At the r²SCAN level, a neutral Ti interstitial (Ti(i)) in orthorhombic Ti6Co5 (space group #65) (supercell of 33 atoms) shows an average DOS within approximately ±0.4 eV of the Fermi level of 1.047 states/eV per atom.
According to PBEsol, triclinic IrCu6 (space group #2) has an average DOS within approximately ±0.4 eV of the Fermi level of 0.508 states/eV per atom.
At the r²SCAN level, a neutral C vacancy (VC) (site 1 of 2) in monoclinic Hf5Ga2C3 (space group #12) (supercell of 30 atoms) shows an average DOS within approximately ±0.4 eV of the Fermi level of 0.316 states/eV per atom.
At the HSE12 level, neutral interstitial F (F(i)) in monoclinic Sn6GeSi5 (space group #6) (supercell of 24 atoms) shows an average DOS within approximately ±0.4 eV of the Fermi level of 0.153 states/eV per atom.
According to r²SCAN, Mg2CuPt11Ga2 (space group Cm) (far pair) has an average DOS within approximately ±0.4 eV of the Fermi level of 0.618 states/eV per atom and a pair interaction energy (negative = attractive) of -0.267 eV.
According to PBEsol, substitutional Zn on the Mg site (ZnMg) in tetragonal MgTi (space group #129) (1 of 18 replaced) has an average DOS within approximately ±0.4 eV of the Fermi level of 0.674 states/eV per atom.
According to HSE06, Sc2Zr2Fe2SiGe3 (space group Cm) has an average DOS within approximately ±0.4 eV of the Fermi level of 0.438 states/eV per atom and an enthalpy of mixing ΔH_mix from the C2/m end members ScZrFeGe2 and ScZrFeSi2 of -20.03 meV atom⁻¹.
According to r²SCAN, a neutral Ga antisite on the Sc site (GaSc) in tetragonal Sc2CuGa2 (space group #127) (supercell of 30 atoms) has an average DOS within approximately ±0.4 eV of the Fermi level of 0.570 states/eV per atom.
At the PBEsol level, substitutional Ni on the Mn site (NiMn) in cubic Mn3Co8Si5 (space group #221) (1 of 6 replaced) shows an average DOS within approximately ±0.4 eV of the Fermi level of 0.503 states/eV per atom, a near-E_F spin polarization of 3.58 %, a net spin magnetic moment per cell of 29.57 μB and a highest spin magnetic moment among all atomic sites of 2.985 μB.
According to r²SCAN, tetragonal Ca2Cu4GaSi3 (space group #115) has an average DOS within approximately ±0.4 eV of the Fermi level of 0.380 states/eV per atom.
At the SCAN+rVV10 level, tetragonal CaMg4Pd2 (space group #136) shows an average DOS within approximately ±0.4 eV of the Fermi level of 0.405 states/eV per atom.
At the r²SCAN level, tetragonal Zr8IrPt15Ag8 (space group #119) shows an average DOS within approximately ±0.4 eV of the Fermi level of 0.355 states/eV per atom.
According to r2SCAN+rVV10, trigonal Ni3AuInBi (space group #156) has an average DOS within approximately ±0.4 eV of the Fermi level of 0.530 states/eV per atom.
At the r²SCAN level, orthorhombic Fe5CoPt4 (space group #47) shows an average DOS within approximately ±0.4 eV of the Fermi level of 0.668 states/eV per atom, a near-E_F spin polarization of -64.51 % and a highest spin magnetic moment among all atomic sites of 3.319 μB.
According to rMS-RPBEl, substitutional P on the Ge site (PGe) (site 5 of 5) in triclinic Sn6CGe5 (space group #1) (1 of 10 replaced) has an average DOS within approximately ±0.4 eV of the Fermi level of 0.209 states/eV per atom.
At the BEEF-vdW level, tetragonal La5Cu2Bi (space group #140) shows an average DOS within approximately ±0.4 eV of the Fermi level of 1.335 states/eV per atom.
At the HSE12 level, substitutional Si on the Bi site (SiBi) (next to 8 Bi and 4 Ca) in tetragonal CaLaBi6 (space group #123) (1 of 24 replaced) shows an average DOS within approximately ±0.4 eV of the Fermi level of 0.460 states/eV per atom.
At the HSE06 level, Ni2Cu7 (space group P-31m) shows an average DOS within approximately ±0.4 eV of the Fermi level of 0.330 states/eV per atom.
According to HSE06, trigonal NbMo3Se6Te2 (space group #156) has an average DOS within approximately ±0.4 eV of the Fermi level of 0.214 states/eV per atom.
According to HSE06, a neutral Pd vacancy (VPd) in tetragonal Zr3Pd2In (space group #123) (supercell of 24 atoms) has an average DOS within approximately ±0.4 eV of the Fermi level of 0.726 states/eV per atom.
According to r2SCAN+D3(BJ), a neutral Ta antisite on the Zr site (TaZr) in trigonal ZrTaS2Te2 (space group #156) (supercell of 24 atoms) has an average DOS within approximately ±0.4 eV of the Fermi level of 0.507 states/eV per atom.
According to PBEsol, substitutional As on the P site (AsP) in triclinic Y6SbP2Se3 (space group #2) (1 of 6 replaced) has an average DOS within approximately ±0.4 eV of the Fermi level of 0.322 states/eV per atom.
At the PBEsol level, Mg2La3B (space group P2/m) (remark: doubtful: the average over energy may be far from the value at the Fermi level itself, and can even change the other way) shows an average DOS within approximately ±0.4 eV of the Fermi level of 0.980 states/eV per atom.
At the PBEsol level, substitutional W on the Cr site (WCr) in L12 CrPd3 (1 of 8 replaced) shows an average DOS within approximately ±0.4 eV of the Fermi level of 1.079 states/eV per atom, a near-E_F spin polarization of 5.23 %, a net spin magnetic moment per cell of 1.96 μB and a highest spin magnetic moment among all atomic sites of 3.133 μB.
At the rev-vdW-DF2 level, substitutional Zn on the Mg site (ZnMg) in tetragonal Mg2TaPd9 (space group #123) (1 of 8 replaced) shows an average DOS within approximately ±0.4 eV of the Fermi level of 0.700 states/eV per atom.
At the HSEsol level, YNi3Zn2 (space group Cmmm) shows an average DOS within approximately ±0.4 eV of the Fermi level of 0.429 states/eV per atom.
At the rVV10 level, monoclinic NbW2Mo2S10 (space group #8) shows an average DOS within approximately ±0.4 eV of the Fermi level of 0.266 states/eV per atom.
At the HLE17 level, tetragonal CsKIn2Pb2 (space group #99) (remark: doubtful) shows an average DOS within approximately ±0.4 eV of the Fermi level of 0.235 states/eV per atom.
At the r²SCAN level, monoclinic La3Cu2Zn7 (space group #12) shows an average DOS within approximately ±0.4 eV of the Fermi level of 0.563 states/eV per atom.
At the HSE06 level, a neutral Ge interstitial (Ge(i)) in trigonal LaGa2Ge2 (space group #164) (supercell of 30 atoms) shows an average DOS within approximately ±0.4 eV of the Fermi level of 0.268 states/eV per atom.
At the r²SCAN level, neutral interstitial H (H(i)) in tetragonal SrGa6 (space group #123) (supercell of 28 atoms) shows an average DOS within approximately ±0.4 eV of the Fermi level of 0.283 states/eV per atom.
According to rVV10, monoclinic Hf3Ti2S5Se5 (space group #8) has an average DOS within approximately ±0.4 eV of the Fermi level of 0.258 states/eV per atom.